First-principles data

Formula	Space group	Method	Volume [Å³ per atom]
Pb4CdSe3Te2	C2/m	PBEsol	28.9